Computed values

## initially bare Si0.5Ge0.5(100), with buckled dimers (p(2×2)), after adsorbing 1.6 F per nm², 1.23 nm² cell
r2SCAN+rVV10 results
remark: from a provisional projection; one random arrangement of the alloy
mean back-bond ICOHP before the modification step for surface silicon that takes up 1 added F (only bonds to germanium and silicon that remain intact): -5.54 eV
⟨ICOHP⟩ after modification (intact back bonds to Ge and Si, surface Si with 1 added F): -5.23 eV